DFT results

| Compound | System | Functional | Remark | Result |
|---|---|---|---|---|
| clean W(110) | reaction WF6 → WF5* + F* at a full inhibitor layer of aniline (bound by aniline → C6H6N* + ½ H2; 2.7 per nm²), simulation cell cross-section 1.48 nm² | rev-vdW-DF2//r2SCAN+rVV10 | not checked against measurements; the inhibitors move aside, over an unknown barrier; the top may be a constrained point on the way into the layer | transition-state energy relative to the separated reactants -0.54 eV; ΔETS = ETS(with inhibitor) − ETS(without inhibitor), best site on each surface 1.04 eV |
| pristine (100) surface of TiN | Mo(CO)6 adsorbed on a full inhibitor layer of benzaldehyde (bound by benzaldehyde → benzaldehyde*; 2.2 per nm²), less one molecule per cell,, simulation cell cross-section 1.78 nm² | r2SCAN+rVV10 | not checked against measurements; its electronic state is in doubt | E_ads of the molecule (negative = bound) -1.25 eV |
| a-SiO2 (4.1 OH/nm²) | reaction O-[C3H9Si]* + Mo(MeCp)(CO)2(NO) → O-Mo(CO)2(NO)* + [C3H9Si]MeCp (Mo(MeCp)(CO)2(NO) = dicarbonyl(methylcyclopentadienyl)(nitrosyl)molybdenum) at a full inhibitor layer of (dimethylamino)trimethylsilane (bound by SiMe3(NMe2) + H* → SiC3H9* + C2H7N; 2.8 per nm²), A = 1.45 nm², P = 10 Pa | transition-state theory on HSE06-D3(BJ)//r2SCAN+rVV10 | not checked against measurements; from a constrained structure, not a true saddle; one patch of a glass that a learned potential made; the final products' energy is unknown; the slab has a lower form; with estimated vibrations | lg(r_net / s⁻¹) per site, competing pathways excluded, T = 150 °C -46.9; lg(r_net / s⁻¹) per site, competing pathways excluded, T = 250 °C -38.1; lg(r_net / s⁻¹) per site, competing pathways excluded, T = 350 °C -32.2 |
| clean Ru(0001) | reaction Hf(NMe2)4 → C8H23HfN4* + H* (by C-H scission; Hf(NMe2)4 = tetrakis(dimethylamido)hafnium) at a full inhibitor layer of 1,2-ethanedithiol (bound by ethanedithiol → C2H5S2* + ½ H2; 3.2 per nm²), less one molecule per cell,, simulation cell cross-section 1.57 nm² | optB88-vdW//r2SCAN+rVV10 | not checked against measurements | transition-state energy relative to the separated reactants -0.30 eV; ETS − EIS, with the adsorbed state as initial state (IS) 0.98 eV; ΔETS = ETS(with inhibitor) − ETS(without inhibitor), best site on each surface 2.43 eV; reaction energy to the adsorbed products, relative to the separated reactants -0.98 eV |
| a-HfO2 (6.7 OH/nm²) | tetrakis(dimethylamido)hafnium adsorbed on a full inhibitor layer of 1-octanethiol (bound by OctSH + OH* → C8H17S* + H2O; 4.2 per nm²), simulation cell cross-section 1.19 nm² | transition-state theory on optB88-vdW//r2SCAN+rVV10 | not checked against measurements; one patch of a glass that a learned potential made; with estimated vibrations | log10 of the rate coefficient for molecular desorption in s⁻¹ at 150 °C 9.7; log10 of the rate coefficient for molecular desorption in s⁻¹ at 250 °C 11.5; log10 of the rate coefficient for molecular desorption in s⁻¹ at 350 °C 12.7 |
| clean Cu(111) | reaction Ru(tmm)(CO)3 → Ru(tmm)(CO)2* + CO* (Ru(tmm)(CO)3 = tricarbonyl(trimethylenemethane)ruthenium) at a full inhibitor layer of thiophene (bound by thiophene → C4H3S* + ½ H2; 4.7 per nm²), less one molecule per cell,, A = 1.48 nm², P = 10 Pa | transition-state theory on rev-vdW-DF2//r2SCAN+rVV10 | not checked against measurements; from a constrained structure, not a true saddle; the inhibitors move aside, over an unknown barrier; with estimated vibrations | log10 k_fwd (k_fwd in s⁻¹, adsorbed reactant) at 250 °C -9.8 |
| silicon (100) surface, 2×1 dimer reconstruction, with one hydrogen atom on each dimer atom | bis(tert-butylimido)bis(dimethylamido)molybdenum adsorbed, simulation cell cross-section 2.36 nm² | transition-state theory on optB88-vdW//r2SCAN+rVV10 | not checked against measurements | log10 of the rate coefficient for molecular desorption in s⁻¹ at 150 °C 10.2; log10 of the rate coefficient for molecular desorption in s⁻¹ at 250 °C 12.0 |